DFT results

Within PBEsol, Mn diffusion along the coincidence interface of Rh(111) with Al-terminated α-Al2O3(0001) (matched at 3:1 surface cells, rotated by 30°, Al2O3 strained by -2.2% and -2.2%) (remark: the same calculation in r2SCAN missed its lab check; an idealized interface; the cell's two interfaces act on each other across the thin layer) is found to have an energy of the substitutional Mn above the most stable state of Mn there of 0.00 eV, an energy of the pair of substitutional Mn and a vacancy on Rh sites above the most stable state of Mn there of 1.18 eV and an energy of the Mn interstitial or interstitialcy above the most stable state of Mn there of 1.28 eV.